Calculated properties

[r²SCAN] layered hexagonal GaN doped with 4.17 cat% B, held flat, pinned to the wurtzite polymorph's (0001) surface mesh, biaxial in-plane strain of 0%, cation disorder from a single Ga46B2N48 SQS (remark: not checked against measurements): lattice parameter a = 3.158 angstrom, c-axis lattice parameter = 5.224 angstrom
[optB88-vdW//rev-vdW-DF2] reaction cyclo[CH(CH(CH3)2)CH2CH2CH(CH3)CH2CH2]* → cyclo[C(CH(CH3)2)CH2CH2CH(CH3)CH2CH2]* + H* on Ru(10-11) (remark: not checked against measurements): reaction energy relative to isolated adsorbed species, without coadsorbate interactions = 0.30 eV
[r²SCAN+rVV10] bare NiAl(110) surface, surface Ni atom (bonded to H, 6 Al and 4 Ni, and to Si of the adsorbate; level with the adsorbate-free surface's top heavy atom) beside reacted SiH3Cl (split into SiH3 (on Ni) and Cl (on Al and Ni)), areal coverage of 1.08 per square nanometer (remark: other products may be lower): internuclear distance of the nickel-hydrogen bond = 1.59 angstrom, shortest Ni–Al bond length = 2.50 angstrom, longest Ni-Al bond distance = 2.56 angstrom, d_min(Ni–Ni) = 2.74 angstrom, longest Ni–Ni bond length = 2.91 angstrom, interatomic distance of the Ni-Si bond (substrate to adsorbate) = 2.38 angstrom
[r²SCAN] F on O's site in amorphous In-Ga-Zn oxide (In:Ga:Zn = 1:2:1), at an O site originally bonded to Ga at 1.83 Å, In at 2.06 Å, Zn at 2.19 Å (remark: a learned potential made the glass; not checked against measurements; one site in one model; may include the glass's own relaxation; in a larger cell the conduction band may take its electrons; includes a lasting rearrangement of the glass): transition level (-/+) below Ec = -0.86 eV